First-principles data

- In3GaP2Sb2 (space group Pm, #6), neutral Sb monovacancy (V_Sb) (next to 1 Ga and 3 In), relative to the pure elements, supercell of 32 atoms: r2SCAN formation enthalpy 1.16 eV
- Ag2CuPS4(100) (space group I-4, #82), 8.3 Å thin film: r2SCAN ⟨dNN⟩ 2.167 Å, z_max − z_min of the slab's atomic positions 8.666 Å, separation of the closest pair of atoms 1.999 Å
- KRhTe2 (space group P-3m1, #164), Ru-on-Rh substitution (Ru_Rh), on 1 of 9 sublattice sites: optB88-vdW calculated maximum gap around the Fermi energy 0.424 eV, calculated HOMO-LUMO gap 0.000 eV
- Mn2CoAl2B2 (space group Cmmm), (100) surface, 5.7 Å film: PBEsol DOS within ~0.2 eV of EF 0.664 states/eV per atom, DOS spin polarization near EF -20.01 %, largest on-site spin moment 2.270 μB
- In2SSeTe (space group Cm, #8): LDA DOS within ~0.2 eV of EF 0.302 states/eV per atom
- MnPtGe (space group P-6m2, #187): PBEsol+DMFT calculated band gap 0.00 eV
- MnCo2Pb (space group Fm-3m): PBEsol DOS within ~0.4 eV of EF 0.530 states/eV per atom, DOS spin polarization near EF 28.83 %, largest on-site spin moment 3.227 μB, MAE per atom (> 0 for easy axis) 0.000 meV per atom, magneto-crystalline anisotropy energy (MAE) per volume (positive values favour an easy axis) 0.000 MJ/m³, orbital part of the moment on the most strongly magnetic element 0.024 μB
- Zr3Se4 (space group P-1): r2SCAN atomic volume 22.8 Å³ per atom